Simulation summary

Within r2SCAN+rVV10, TaKBr3Cl3 (space group R3m) is found to have a number of 3p electrons per potassium atom in filled states of 6.0, a normalized first moment of the occupied K 3p projected density of states about the VBM of -12.51 eV, a number of 5d electrons per tantalum atom in filled states of 3.3, a number of 4p electrons per bromine atom in filled states of 5.3, a normalized first moment of the occupied Br 4p projected density of states about the VBM of -1.62 eV and a number of 3p electrons per chlorine atom in filled states of 5.4.
Within DFT-r2SCAN, InHfFe2 (space group Pmma) is found to have a number of 5p electrons per indium atom in filled states of 2.5 and a centre of gravity of the occupied In 5p states with respect to the Fermi energy of -3.24 eV.
Al8PdY2 (space group P4/mmm) was studied in DFT-r2SCAN, where its number of 4d electrons per yttrium atom in filled states equals 2.7, its centre of gravity of the occupied Y 4d states with respect to the Fermi energy equals -2.61 eV, its number of 4d electrons per palladium atom in filled states equals 9.3, its centre of gravity of the occupied Pd 4d states with respect to the Fermi energy equals -4.95 eV, its number of 3p electrons per aluminum atom in filled states equals 2.0 and its centre of gravity of the occupied Al 3p states with respect to the Fermi energy equals -3.44 eV.
Within r2SCAN+rVV10, La4GeS2 (space group Cmcm) is found to have a number of 5d electrons per lanthanum atom in filled states of 2.1, a centre of gravity of the occupied La 5d states with respect to the Fermi energy of -2.24 eV, a number of 4f electrons per lanthanum atom in filled states of 0.1, a centre of gravity of the occupied La 4f states with respect to the Fermi energy of -2.06 eV, a number of 4s electrons per germanium atom in filled states of 1.4 and a centre of gravity of the occupied Ge 4s states with respect to the Fermi energy of -7.77 eV.
Within DFT-r2SCAN, LuAg2NaF8 (space group I422) is found to have a number of 2p electrons per fluorine atom in filled states of 5.6 and a normalized first moment of the occupied F 2p projected density of states about the VBM of -3.04 eV.
Within DFT-r2SCAN, CaPdSi3 (space group I4mm) is found to have a number of 4d electrons per palladium atom in filled states of 9.3, a centre of gravity of the occupied Pd 4d states with respect to the Fermi energy of -4.54 eV, a number of 3p electrons per silicon atom in filled states of 2.9 and a centre of gravity of the occupied Si 3p states with respect to the Fermi energy of -3.99 eV.
CrRb2I2Cl2 (space group Cmce) was studied in r2SCAN+U+rVV10, where its number of 4p electrons per rubidium atom in filled states equals 6.0, its normalized first moment of the occupied Rb 4p projected density of states about the VBM equals -10.54 eV, its number of 3d electrons per chromium atom in filled states equals 4.7, its normalized first moment of the occupied Cr 3d projected density of states about the VBM equals -1.78 eV, its number of 5p electrons per iodine atom in filled states equals 5.6 and its normalized first moment of the occupied I 5p projected density of states about the VBM equals -1.92 eV.
CdHg2CaF8 (space group I-4m2) was studied in DFT-r2SCAN, where its number of 5d electrons per mercury atom in filled states equals 9.9, its normalized first moment of the occupied Hg 5d projected density of states about the VBM equals -3.27 eV, its number of 4d electrons per cadmium atom in filled states equals 10, its normalized first moment of the occupied Cd 4d projected density of states about the VBM equals -5.05 eV, its number of 2p electrons per fluorine atom in filled states equals 5.7 and its normalized first moment of the occupied F 2p projected density of states about the VBM equals -2.04 eV.
CsC6 (space group P63/mmc) was studied in DFT-r2SCAN, where its number of 5p electrons per cesium atom in filled states equals 5.9, its centre of gravity of the occupied Cs 5p states with respect to the Fermi energy equals -11.12 eV, its number of 2p electrons per carbon atom in filled states equals 2.9 and its centre of gravity of the occupied C 2p states with respect to the Fermi energy equals -7.84 eV.
Within DFT-r2SCAN, Ru2CeGe2 (space group I4/mmm) is found to have a number of 5d electrons per cerium atom in filled states of 2.1, a centre of gravity of the occupied Ce 5d states with respect to the Fermi energy of -2.60 eV, a number of 4f electrons per cerium atom in filled states of 1.1, a centre of gravity of the occupied Ce 4f states with respect to the Fermi energy of -0.51 eV, a number of 4d electrons per ruthenium atom in filled states of 7.4 and a centre of gravity of the occupied Ru 4d states with respect to the Fermi energy of -2.26 eV.
Within DFT-r2SCAN, LiCeSn2 (space group Cmcm) is found to have a number of 5p electrons per tin atom in filled states of 2.9 and a centre of gravity of the occupied Sn 5p states with respect to the Fermi energy of -2.51 eV.
Within r2SCAN+U+rVV10, C3H3LiMnO6 (space group P213) is found to have a number of 3d electrons per manganese atom in filled states of 5.2, a normalized first moment of the occupied Mn 3d projected density of states about the VBM of -2.04 eV, a number of 1s electrons per hydrogen atom in filled states of 0.8, a normalized first moment of the occupied H 1s projected density of states about the VBM of -6.71 eV, a number of 2p electrons per carbon atom in filled states of 2.0 and a normalized first moment of the occupied C 2p projected density of states about the VBM of -7.22 eV.
Within r2SCAN+U, kukharenkoite-(Ce) (Ba2CeC3O9F) is found to have a number of 5p electrons per barium atom in filled states of 6.0, a normalized first moment of the occupied Ba 5p projected density of states about the VBM of -12.40 eV, a number of 5d electrons per cerium atom in filled states of 1.1, a normalized first moment of the occupied Ce 5d projected density of states about the VBM of -5.57 eV, a number of 4f electrons per cerium atom in filled states of 1.2 and a normalized first moment of the occupied Ce 4f projected density of states about the VBM of -0.17 eV.
Within DFT-r2SCAN, Ga2Ba3N4 (space group Pnna) is found to have a number of 5p electrons per barium atom in filled states of 5.9, a normalized first moment of the occupied Ba 5p projected density of states about the VBM of -12.40 eV, a number of 4s electrons per gallium atom in filled states of 0.8, a normalized first moment of the occupied Ga 4s projected density of states about the VBM of -7.13 eV, a number of 4p electrons per gallium atom in filled states of 1.1 and a normalized first moment of the occupied Ga 4p projected density of states about the VBM of -3.13 eV.
Within DFT-r2SCAN, ZnCu6 (space group R-3) is found to have a number of 3d electrons per copper atom in filled states of 9.8, a centre of gravity of the occupied Cu 3d states with respect to the Fermi energy of -3.05 eV, a number of 3d electrons per zinc atom in filled states of 10 and a centre of gravity of the occupied Zn 3d states with respect to the Fermi energy of -7.79 eV.
C12H22N2O2S2 (space group P-1) was studied in r2SCAN+rVV10, where its number of 2p electrons per carbon atom in filled states equals 2.8, its normalized first moment of the occupied C 2p projected density of states about the VBM equals -5.55 eV, its number of 1s electrons per hydrogen atom in filled states equals 0.7, its normalized first moment of the occupied H 1s projected density of states about the VBM equals -5.61 eV, its number of 2p electrons per oxygen atom in filled states equals 4.7 and its normalized first moment of the occupied O 2p projected density of states about the VBM equals -3.30 eV.
Pu4NaO12 (space group P-1) was studied in r2SCAN+U, where its number of 6d electrons per plutonium atom in filled states equals 1.4, its normalized first moment of the occupied Pu 6d projected density of states about the VBM equals -4.05 eV, its number of 5f electrons per plutonium atom in filled states equals 4.8, its normalized first moment of the occupied Pu 5f projected density of states about the VBM equals -2.07 eV, its number of 2p electrons per oxygen atom in filled states equals 4.4 and its normalized first moment of the occupied O 2p projected density of states about the VBM equals -3.25 eV.
Within DFT-r2SCAN, CaNi2In9 (space group P6/mmm) is found to have a number of 3d electrons per nickel atom in filled states of 8.9, a centre of gravity of the occupied Ni 3d states with respect to the Fermi energy of -2.23 eV, a number of 5s electrons per indium atom in filled states of 1.2, a centre of gravity of the occupied In 5s states with respect to the Fermi energy of -5.71 eV, a number of 5p electrons per indium atom in filled states of 2.1 and a centre of gravity of the occupied In 5p states with respect to the Fermi energy of -3.72 eV.
Within DFT-r2SCAN, Ni9Ti2Zr (space group R-3m) is found to have a number of 4d electrons per zirconium atom in filled states of 3.4, a centre of gravity of the occupied Zr 4d states with respect to the Fermi energy of -3.43 eV, a number of 3d electrons per titanium atom in filled states of 2.9, a centre of gravity of the occupied Ti 3d states with respect to the Fermi energy of -2.84 eV, a number of 3d electrons per nickel atom in filled states of 8.8 and a centre of gravity of the occupied Ni 3d states with respect to the Fermi energy of -2.35 eV.
Within DFT-r2SCAN, K3CuC4N4 (space group R3c) is found to have a number of 3p electrons per potassium atom in filled states of 6.0, a normalized first moment of the occupied K 3p projected density of states about the VBM of -12.57 eV, a number of 3d electrons per copper atom in filled states of 9.5, a normalized first moment of the occupied Cu 3d projected density of states about the VBM of -1.31 eV, a number of 2p electrons per carbon atom in filled states of 2.6 and a normalized first moment of the occupied C 2p projected density of states about the VBM of -3.48 eV.
Pd3La2Ge5 (space group Ibam) was studied in DFT-r2SCAN, where its number of 5d electrons per lanthanum atom in filled states equals 2.2, its centre of gravity of the occupied La 5d states with respect to the Fermi energy equals -2.80 eV, its number of 4f electrons per lanthanum atom in filled states equals 0.2, its centre of gravity of the occupied La 4f states with respect to the Fermi energy equals -1.91 eV, its number of 4d electrons per palladium atom in filled states equals 9.2 and its centre of gravity of the occupied Pd 4d states with respect to the Fermi energy equals -3.84 eV.
Within DFT-r2SCAN, Rb2AmTe3O12 (space group R-3m) is found to have a number of 5s electrons per tellurium atom in filled states of 0.7, a normalized first moment of the occupied Te 5s projected density of states about the VBM of -10.54 eV, a number of 5p electrons per tellurium atom in filled states of 1.2, a normalized first moment of the occupied Te 5p projected density of states about the VBM of -6.53 eV, a number of 2p electrons per oxygen atom in filled states of 5.0 and a normalized first moment of the occupied O 2p projected density of states about the VBM of -3.20 eV.
Within DFT-r2SCAN, Zn17Ho2 (space group P63/mmc) is found to have a number of 5d electrons per holmium atom in filled states of 3.2, a centre of gravity of the occupied Ho 5d states with respect to the Fermi energy of -2.19 eV, a number of 3d electrons per zinc atom in filled states of 10 and a centre of gravity of the occupied Zn 3d states with respect to the Fermi energy of -7.80 eV.
LaCaBaSbO6 (space group P-1) was studied in DFT-r2SCAN, where its number of 5p electrons per barium atom in filled states equals 5.9, its normalized first moment of the occupied Ba 5p projected density of states about the VBM equals -10.28 eV, its number of 5d electrons per lanthanum atom in filled states equals 1.3, its normalized first moment of the occupied La 5d projected density of states about the VBM equals -2.19 eV, its number of 4f electrons per lanthanum atom in filled states equals 0.3 and its normalized first moment of the occupied La 4f projected density of states about the VBM equals -1.17 eV.